Calculated properties

Compound; Space group; Case; Functional; Remark; Result
TeSe; P3221, #154; (0001) plane strained biaxially by +0.8%; LDA; -; "strain energy Es 0.526 meV per atom; average in-plane stress (tensile positive) 0.378 GPa"
In2NP; P3m1; -; PBE; -; lowest Γ-point phonon frequency excluding acoustic modes (imaginary reported as negative) 59.73 cm-1
CuFeC2O6; R-3, #148; -2.25% equibiaxial strain in (0001), other strain components zero; B3LYP; -; calculated E_gap 0.82 eV
LaRe3Si2; P6/mmm; -; RPBE; doubtful: it includes the strain energy of another functional's geometry; E_form -0.20 eV per atom